First-principles data

When CrPb3SeTe3 (space group R3m) is calculated with AM05, the density of states N(E) averaged over approximately EF ± 0.2 eV is 0.423 states/eV per atom, the spin polarization around the Fermi energy is 99.42 % and the maximum site-projected spin moment is 3.759 μ_B. When VNbCN (space group No. 129) is calculated with DFT-PBEsol, the density of states N(E) averaged over approximately EF ± 0.2 eV is 0.549 states/eV per atom, the Hill shear modulus is 184.9 GPa, the aggregate Young's modulus Y (VRH) is 462.1 GPa, the elastic stiffness coefficient c11 is 583.7 GPa, the elastic stiffness coefficient c12 is 276.9 GPa and the elastic stiffness coefficient c13 is 119.2 GPa. We ran HISS on CuAl2-type In₂Cu ([001]–[100] shear strain: +1.5%) and found that its density of states N(E) averaged over approximately EF ± 0.2 eV is 0.257 states/eV per atom, its E_strain is 0.782 meV per atom and its shear stress component is 0.634 GPa. We ran optB88-vdW on Ga₂Al₂N₃As (space group No. 25) and found that its density of states N(E) averaged over approximately EF ± 0.2 eV is 0.107 states/eV per atom. When Cd2InN (space group R-3m) (on the lattice of Mg2InN) is calculated with HSE03, the density of states N(E) averaged over approximately EF ± 0.2 eV is 0.349 states/eV per atom and the mean Fermi speed is 5.099 10⁵ m/s. We ran LDA (VWN) on MgTaN2 (space group P4/mmm) and found that its density of states N(E) averaged over approximately EF ± 0.2 eV is 0.181 states/eV per atom and its mean Fermi speed is 9.376 10⁵ m/s. We ran DFT-r2SCAN on LiNi₂P₂ (space group No. 139) and found that its density of states N(E) averaged over approximately EF ± 0.2 eV is 0.482 states/eV per atom. When CoNiAg (space group No. 107) is calculated with WC, the density of states N(E) averaged over approximately EF ± 0.2 eV is 0.946 states/eV per atom, the mean Fermi speed is 2.679 10⁵ m/s, the spin polarization around the Fermi energy is -63.41 % and the maximum site-projected spin moment is 1.734 μ_B. We ran optB88-vdW on ZrWMo (space group No. 107) and found that its density of states N(E) averaged over approximately EF ± 0.2 eV is 0.658 states/eV per atom and its mean Fermi speed is 5.322 10⁵ m/s. We ran DFT (LDA) on Zr₃NbAg₂ (space group No. 123) (using the Zr₃NbPd₂ cell parameters) and found that its density of states N(E) averaged over approximately EF ± 0.2 eV is 1.075 states/eV per atom. We ran optB86b-vdW on Ti₄RhCu (space group No. 65) and found that its density of states N(E) averaged over approximately EF ± 0.2 eV is 0.551 states/eV per atom. We ran DFT-HSE06 on Fe₂AlGe (space group No. 225) and found that its density of states N(E) averaged over approximately EF ± 0.2 eV is 0.261 states/eV per atom and its maximum site-projected spin moment is 0.000 μ_B. When VPd₂Au (space group No. 123) is calculated with DFT-HSE06, the density of states N(E) averaged over approximately EF ± 0.2 eV is 0.696 states/eV per atom and the mean Fermi speed is 4.663 10⁵ m/s. When Y₃PdAg₂ (space group No. 164) is calculated with WC, the density of states N(E) averaged over approximately EF ± 0.2 eV is 0.689 states/eV per atom. We ran optB86b-vdW on TiNbAu (space group No. 129) (+2.4% uniaxial strain parallel to [100]) and found that its density of states N(E) averaged over approximately EF ± 0.2 eV is 0.937 states/eV per atom, its E_strain is 3.527 meV per atom and its uniaxial normal stress (compression negative) is 2.963 GPa. When PdNi₂Al (space group No. 123) (P = 7.5 GPa) is calculated with v2-sregTM, the density of states N(E) averaged over approximately EF ± 0.2 eV is 0.654 states/eV per atom, the mean Fermi speed is 3.113 10⁵ m/s, the spin polarization around the Fermi energy is -60.67 % and the maximum site-projected spin moment is 0.373 μ_B. When TiNiAl₂ (space group No. 63) (using the ScNiAl₂ cell parameters) is calculated with DFT-HSE06, the density of states N(E) averaged over approximately EF ± 0.2 eV is 0.445 states/eV per atom. We ran DFT-PBEsol on NbW3 (space group Immm) (at 2 GPa) and found that its density of states N(E) averaged over approximately EF ± 0.2 eV is 0.391 states/eV per atom and its mean Fermi speed is 7.884 10⁵ m/s. We ran DFT (LDA) on Sn₃CdO₄ (space group No. 38) (using the Sn₃ZnO₄ cell parameters) and found that its density of states N(E) averaged over approximately EF ± 0.2 eV is 0.071 states/eV per atom. We ran DFT-r2SCAN on GaAlNSb (space group No. 26) and found that its density of states N(E) averaged over approximately EF ± 0.2 eV is 0.171 states/eV per atom. We ran rSCAN on AgCu3 (space group Cmmm) and found that its density of states N(E) averaged over approximately EF ± 0.2 eV is 0.285 states/eV per atom and its mean Fermi speed is 10.51 10⁵ m/s. We ran r2SCAN+rVV10 on V₂In (space group No. 139) (under uniaxial strain of +3% in the [001] direction, other dimensions fixed) and found that its density of states N(E) averaged over approximately EF ± 0.2 eV is 0.636 states/eV per atom, its mean Fermi speed is 3.851 10⁵ m/s, its direction-averaged Drude plasma frequency is 4.174 eV, its intraband plasma energy for polarisation parallel to the basal plane is 4.909 eV, its Drude plasma frequency for light polarized along c is 2.019 eV and its (ρλ)_avg over directions is 12.48 10⁻¹⁶ Ω m². When AgIn₂ (space group No. 194) is calculated with DFT-HSE06, the density of states N(E) averaged over approximately EF ± 0.2 eV is 0.246 states/eV per atom. We ran rev-vdW-DF2 on Zr₂N (space group No. 141) (+4.5% isotropic strain within the (001) plane) and found that its density of states N(E) averaged over approximately EF ± 0.2 eV is 0.590 states/eV per atom, its E_strain is 61.52 meV per atom and its mean biaxial stress (tension positive) is 11.79 GPa. When RhCuAl₄ (space group No. 156) is calculated with HSE03, the density of states N(E) averaged over approximately EF ± 0.2 eV is 0.334 states/eV per atom. When Ir₂Ni₄In₂BC (space group No. 139) is calculated with DFT-HSE06, the density of states N(E) averaged over approximately EF ± 0.2 eV is 0.366 states/eV per atom. We ran OFR2 on Ba₂CuO₃ (space group No. 71) (-0.75% isotropic strain within the (001) plane) and found that its density of states N(E) averaged over approximately EF ± 0.2 eV is 0.117 states/eV per atom. When TaPtCoAl (space group P4mm) is calculated with MS-B86bl, the density of states N(E) averaged over approximately EF ± 0.2 eV is 0.480 states/eV per atom and the mean Fermi speed is 3.752 10⁵ m/s. We ran optB86b-vdW on Ag₃TiAl₄ (space group No. 123) and found that its density of states N(E) averaged over approximately EF ± 0.2 eV is 0.437 states/eV per atom. When ZnSiAs₂ (zinc silicon arsenide) (space group No. 160) (P = 1.5 GPa) is calculated with LDA+SOC, the density of states N(E) averaged over approximately EF ± 0.2 eV is 0.150 states/eV per atom and the mean Fermi speed is 4.353 10⁵ m/s. When VTa₃CN₃ (space group No. 156) (using the VW₃CN₃ cell parameters) is calculated with vdW-DF2, the density of states N(E) averaged over approximately EF ± 0.2 eV is 0.434 states/eV per atom. When SrNiAuGa (space group No. 160) is calculated with r2SCAN+rVV10, the density of states N(E) averaged over approximately EF ± 0.2 eV is 0.499 states/eV per atom and the mean Fermi speed is 6.339 10⁵ m/s.